First-principles data

Mo3ReO12 (P31m) by r2SCAN+U => formation energy -1.9 eV per atom
CuPd2F6 (P21/c) by r²SCAN => largest atomic moment 0.74 μB, magnetisation 0.00 T, lead of parallel spins over the best other order -30 meV per magnetic atom
RhVS3 (P3m1) by r2SCAN+rVV10 => magnetic moment 0.0 μB per atom
Al3NTe3 (P-1) by r2SCAN+rVV10 => density 4.17 g/cm³, energy above competing phases 89 meV/atom, cohesive energy 4.13 eV/atom